CoCu3Al8 (space group #5), (001) plane strained biaxially by +1% | DFT-PBE | density of states within about 0.4 eV of the Fermi energy 0.398 states/eV per atom
Co3Ni2Si10 (space group #12), (001) plane strained biaxially by -2.4% | DFT-PBE | density of states within about 0.4 eV of the Fermi energy 0.217 states/eV per atom | E_strain 12.50 meV atom⁻¹ | avg. in-plane stress (+ = tension) -6.681 GPa
Ge3Ga2Te6 (space group #160), (0001) plane strained biaxially by +1% | DFT (LDA) | density of states within about 0.4 eV of the Fermi energy 0.327 states/eV per atom
MoSi2C3 (space group P3m1) | DFT-PBEsol (remark: doubtful: the average over energy may be far from the value at the Fermi level itself, and can even change the other way) | density of states within about 0.4 eV of the Fermi energy 0.360 states/eV per atom
Si8C5Ge3 (space group #8), +2.4% uniaxial strain parallel to [001] | GFN1-xTB (tight binding) | density of states within about 0.4 eV of the Fermi energy 0.085 states/eV per atom
elemental bismuth-V | DFT-PBE | density of states within about 0.4 eV of the Fermi energy 0.679 states/eV per atom | directionally averaged bare plasma frequency 10.02 eV | ρ × λ (directional average) 6.654 10⁻¹⁶ Ω m² | structural energy difference relative to the R-3m form 129.7 meV atom⁻¹
ordered Si0.5Sn0.5 (space group #164) | RPBE | density of states within about 0.4 eV of the Fermi energy 0.149 states/eV per atom
NiCo2S4 (space group Fd-3m) | DFT-PBE | density of states within about 0.4 eV of the Fermi energy 0.526 states/eV per atom
Mg2Mn3AlTe8 (space group #166) | revPBE | density of states within about 0.4 eV of the Fermi energy 0.411 states/eV per atom | spin polarization around the Fermi energy 41.61 % | maximum site-projected spin moment 3.624 μB
GaInNSb (space group #156), under an applied pressure of 1 GPa | DFT (r2SCAN) | density of states within about 0.4 eV of the Fermi energy 0.249 states/eV per atom
NiCo2Se4 (space group #227), (001) plane strained biaxially by -2% | DFT-PBEsol | density of states within about 0.4 eV of the Fermi energy 0.482 states/eV per atom | E_strain 8.515 meV atom⁻¹ | avg. in-plane stress (+ = tension) -4.241 GPa
As3Ga3N4Sb2 (space group #156) | rVV10 | density of states within about 0.4 eV of the Fermi energy 0.349 states/eV per atom
IrCo2NiSi8 (space group #12) | DFT (LDA) | density of states within about 0.4 eV of the Fermi energy 0.289 states/eV per atom
spinel ferrous chromite | AM05 (remark: doubtful) | density of states within about 0.4 eV of the Fermi energy 0.469 states/eV per atom | spin polarization around the Fermi energy 84.91 %
ZrTa2Mo3C6 (space group #10), (001) plane strained biaxially by +1.6% | DFT-PBEsol | density of states within about 0.4 eV of the Fermi energy 0.432 states/eV per atom | E_strain 9.810 meV atom⁻¹ | avg. in-plane stress (+ = tension) 8.859 GPa
Ti2V3MoN6 (space group #156), under an applied pressure of 10 GPa | DFT (r2SCAN) | density of states within about 0.4 eV of the Fermi energy 0.644 states/eV per atom
V2GaO4 (space group #227) | DFT-PBEsol | density of states within about 0.4 eV of the Fermi energy 0.652 states/eV per atom
Ni7Si4 (space group #187), ε_biax = +1% in the (0001) plane, all other strains zero | DFT (r2SCAN) | density of states within about 0.4 eV of the Fermi energy 0.473 states/eV per atom
BaCuF4 (space group #36), +2% axial strain along [100] at fixed cross-section | DFT (r2SCAN) | density of states within about 0.4 eV of the Fermi energy 0.319 states/eV per atom
HfCo5NiGe6 (space group #35), under an applied pressure of 10 GPa | DFT (r2SCAN) | density of states within about 0.4 eV of the Fermi energy 0.545 states/eV per atom | spin polarization around the Fermi energy 5.69 % | maximum site-projected spin moment 0.462 μB
Hf4SSe6Te (space group P3m1) | PBEsol+SOC | density of states within about 0.4 eV of the Fermi energy 0.163 states/eV per atom
Mg3Hg3S5Se (space group #156) | DFT-PBEsol | density of states within about 0.4 eV of the Fermi energy 0.144 states/eV per atom
NbTiN2 (space group #174) | DFT (LDA) | density of states within about 0.4 eV of the Fermi energy 0.423 states/eV per atom
Zr5Sn3 (space group P63/mcm) | LDA (VWN) | density of states within about 0.4 eV of the Fermi energy 0.639 states/eV per atom
Y2Bi2SbCl (space group #156) | optB88-vdW | density of states within about 0.4 eV of the Fermi energy 0.712 states/eV per atom
TaNb3Se8 (space group P2/m), +0.75% uniaxial strain along [100] | GFN1-xTB (tight binding) | density of states within about 0.4 eV of the Fermi energy 1.235 states/eV per atom | E_strain 0.269 meV atom⁻¹ | uniaxial stress (tension positive) 0.769 GPa
Sn4GeSi7 (space group #8), -1% uniaxial strain parallel to [010] | DFT (LDA) | density of states within about 0.4 eV of the Fermi energy 0.128 states/eV per atom | E_strain 0.739 meV atom⁻¹ | uniaxial stress (tension positive) -0.901 GPa
Mo3NbS4Se4 (space group P3m1) | GFN1-xTB (tight binding) (remark: doubtful: it relaxed to a cell whose proportions differ from the given one's by over 8%) | density of states within about 0.4 eV of the Fermi energy 0.300 states/eV per atom
ordered LaNi4Al0.5Ga0.5 (space group #187) | DFT (r2SCAN) | density of states within about 0.4 eV of the Fermi energy 0.639 states/eV per atom
Pb3C2Ge (space group #8) | rSCAN | density of states within about 0.4 eV of the Fermi energy 0.154 states/eV per atom
Li4MnCo3O8 (space group #166), (0001) plane strained biaxially by -3% | DFT-PBE (remark: doubtful) | density of states within about 0.4 eV of the Fermi energy 0.274 states/eV per atom
copper zinc tin selenide (Cu2ZnSnSe4) (space group #40) | DFT-PBE | density of states within about 0.4 eV of the Fermi energy 0.358 states/eV per atom | energy difference ΔE with respect to the I-4 ordered configuration 56.19 meV atom⁻¹